Calculated properties

Within HSE06, rhombohedral Co2 Ni1 Pt2 [R3m, #160] is found to have a D(E) averaged from about 0.2 eV below to about 0.2 eV above EF of 0.458 states/eV per atom, a spin polarization around the Fermi energy of -46.30 % and a highest spin magnetic moment among all atomic sites of 2.353 μB.
Within PBEsol, orthorhombic Bi1 S3 Sb3 Te3 [Imm2, #44] (at 2 GPa) is found to have a D(E) averaged from about 0.2 eV below to about 0.2 eV above EF of 0.510 states/eV per atom.
Within PBEsol, orthorhombic Ge2 La1 Pt1 [Cmcm, #63] is found to have a D(E) averaged from about 0.2 eV below to about 0.2 eV above EF of 0.367 states/eV per atom.
Within LAK, rhombohedral Co1 Ge2 Ni1 Si2 [R3m, #160] is found to have a D(E) averaged from about 0.2 eV below to about 0.2 eV above EF of 0.195 states/eV per atom.
LiAu4 [Immm] was studied in MS0, where its D(E) averaged from about 0.2 eV below to about 0.2 eV above EF equals 0.280 states/eV per atom.
Cu2HgGeSeTe3 [Cm] (on the lattice of Cu2HgGeSTe3) was studied in r2SCAN, where its D(E) averaged from about 0.2 eV below to about 0.2 eV above EF equals 0.041 states/eV per atom.
tetragonal Ni1 Pd4 [I4/mmm, #139] was studied in MS0, where its D(E) averaged from about 0.2 eV below to about 0.2 eV above EF equals 0.939 states/eV per atom, its spin polarization around the Fermi energy equals -48.94 % and its highest spin magnetic moment among all atomic sites equals 1.182 μB.
cubic B1 Ca1 Pd3 [Pm3̄m, #221] was studied in HSE06, where its D(E) averaged from about 0.2 eV below to about 0.2 eV above EF equals 0.571 states/eV per atom, its elastic stiffness coefficient c11 equals 172.2 GPa, its elastic stiffness coefficient c12 equals 107.4 GPa and its elastic stiffness coefficient c44 equals -15.62 GPa.
Within PBEsol, YHf2Al4 [I4/mmm] (-1.6% biaxial strain in the (001) plane) is found to have a D(E) averaged from about 0.2 eV below to about 0.2 eV above EF of 0.777 states/eV per atom, an E(ε) − E(0) of 6.662 meV atom⁻¹ and a half-trace of the in-plane stress tensor (compression negative) of -3.375 GPa.
cubic Hf3 Rh1 [Pm3̄n, #223] was studied in MS-B86bl, where its D(E) averaged from about 0.2 eV below to about 0.2 eV above EF equals 1.162 states/eV per atom.
Within PBEsol, hexagonal Fe1 Mg5 Y3 [P6̄2m, #189] (on the lattice of Y3FeIn5) is found to have a D(E) averaged from about 0.2 eV below to about 0.2 eV above EF of 1.245 states/eV per atom, a spin polarization around the Fermi energy of -16.02 %, a highest spin magnetic moment among all atomic sites of 2.110 μB, a magnetocrystalline anisotropy energy (MAE, easy axis positive) of 0.044 meV atom⁻¹, a MAE per unit volume (positive for easy-axis anisotropy) of 0.310 MJ/m³ and an orbital contribution to the magnetic moment of the most magnetic element of 0.130 μB.
trigonal S1 Se3 Te2 Ti3 [P3m1, #156] was studied in HSE06+D3(BJ), where its D(E) averaged from about 0.2 eV below to about 0.2 eV above EF equals 0.202 states/eV per atom.
Within LDA, hexagonal Al6 Ga2 Mn1 [P6̄2m, #189] is found to have a D(E) averaged from about 0.2 eV below to about 0.2 eV above EF of 0.348 states/eV per atom.
cubic Au1 Sn1 Zr6 [Pm3̄, #200] was studied in PBEsol, where its D(E) averaged from about 0.2 eV below to about 0.2 eV above EF equals 0.590 states/eV per atom, its modulus of rigidity (Hill average) equals 65.60 GPa, its Hill-averaged Young's modulus equals 166.8 GPa, its elastic stiffness coefficient c11 equals 240.7 GPa, its elastic stiffness coefficient c12 equals 61.65 GPa and its elastic stiffness coefficient c44 equals 53.18 GPa.
Within PBEsol, tetragonal Al1 Ge2 Ni7 [I4/mmm, #139] (+1.5% biaxial strain in the (001) plane, other dimensions held) is found to have a D(E) averaged from about 0.2 eV below to about 0.2 eV above EF of 0.452 states/eV per atom, an E(ε) − E(0) of 6.134 meV atom⁻¹ and a half-trace of the in-plane stress tensor (compression negative) of 5.264 GPa.
Within SCAN+rVV10, orthorhombic NbO₂ (niobium(IV) oxide) [Fmm2, #42] is found to have a D(E) averaged from about 0.2 eV below to about 0.2 eV above EF of 0.463 states/eV per atom and a Fermi velocity averaged over the Fermi surface of 2.879 10⁵ m/s.
Within revTPSS, monoclinic Fe1 Ni1 Pd2 [P2/m, #10] (at 12 GPa) is found to have a D(E) averaged from about 0.2 eV below to about 0.2 eV above EF of 0.877 states/eV per atom, a Fermi velocity averaged over the Fermi surface of 3.286 10⁵ m/s, a spin polarization around the Fermi energy of -67.96 % and a highest spin magnetic moment among all atomic sites of 3.013 μB.
trigonal Ag2 Si3 [P3̄m1, #164] was studied in HSE06, where its D(E) averaged from about 0.2 eV below to about 0.2 eV above EF equals 0.224 states/eV per atom.
Within TM, tetragonal Bi4 Cu1 Pd3 Sr2 [P4̄m2, #115] (-2.4% uniaxial strain along [100]) is found to have a D(E) averaged from about 0.2 eV below to about 0.2 eV above EF of 0.461 states/eV per atom.
TaRhPtZn [I-4m2] was studied in r2SCAN, where its D(E) averaged from about 0.2 eV below to about 0.2 eV above EF equals 0.302 states/eV per atom and its Fermi velocity averaged over the Fermi surface equals 3.453 10⁵ m/s.
Within LDA, trigonal Si1 W2 [P3̄1m, #162] is found to have a D(E) averaged from about 0.2 eV below to about 0.2 eV above EF of 0.397 states/eV per atom.
cubic Co1 Mn1 Rh1 Si1 [F4̄3m, #216] (-1% biaxial strain in the (001) plane) was studied in TM, where its D(E) averaged from about 0.2 eV below to about 0.2 eV above EF equals 0.254 states/eV per atom, its Fermi velocity averaged over the Fermi surface equals 6.207 10⁵ m/s, its spin polarization around the Fermi energy equals 99.95 % and its highest spin magnetic moment among all atomic sites equals 3.305 μB.
Within r2SCAN, LaNi2SiN [Cmcm] is found to have a D(E) averaged from about 0.2 eV below to about 0.2 eV above EF of 0.515 states/eV per atom.
tetragonal Cr1 Mo8 [I4/mmm, #139] (-2% biaxial strain in the (001) plane) was studied in r²SCAN+rVV10, where its D(E) averaged from about 0.2 eV below to about 0.2 eV above EF equals 0.577 states/eV per atom, its E(ε) − E(0) equals 22.97 meV atom⁻¹ and its half-trace of the in-plane stress tensor (compression negative) equals -12.43 GPa.